Q: What does r2SCAN give for ZrNi2P2 (space group I4/mmm)?
A: The resistivity from phonons at 300 K (in the basal plane) is 41.98 μΩ cm, the resistivity from phonons at 300 K (along c) is 41.94 μΩ cm, the electron-phonon coupling constant λ is 0.893 and the electrons' mean free path at 300 K is 5.656 nm.

Q: What does vdW-DF3-opt2 give for the beryllium mercury sulfide BeHgS2 (space group P-4m2)?
A: The elastic constant C13 is 61.88 GPa, the elastic constant C33 is 116.8 GPa, the elastic constant C44 is 35.42 GPa, the Poisson's ratio (Hill average) is 0.325, the longitudinal speed of sound in a polycrystal is 4.380 km/s and the transverse speed of sound in a polycrystal is 2.232 km/s.

Q: What does r2SCAN give for the nickel sulfide NiS (space group Fm-3m)?
A: The density of states within about 0.4 eV of the Fermi level is 0.658 states/eV per atom and the highest zone-centre vibration of the computed cell is 303.2 cm⁻¹.

Q: What does PET-MAD-S 1.6+D3(BJ) (machine-learned potential) give for Zn4HgSe2Te3 (space group R3m)?
A: The volume is 27 Å³/atom.

Task: estimate the HSE06 result for Sc2RuPd intermetallic (space group P4/mmm) (same cell size and shape as Sc2RuNi) (remark: doubtful).
Answer: mean Fermi velocity 7.135 10⁵ m/s

Q: What does r2SCAN give for In3Al2P4Bi (space group R3m) (remark: doubtful)?
A: The lattice thermal conductivity along the c axis at 300 K is 12.17 W/(m K).

Q: What does SevenNet-0 (machine-learned potential) give for NbGa intermetallic (space group Cmcm) (-1.5% equibiaxial strain in (010))?
A: The volume is 16 Å³/atom.

Task: estimate the optB88-vdW result for Ag3Au3Zn4 (space group C2/m).
Answer: density of states within about 0.4 eV of the Fermi level 0.252 states/eV per atom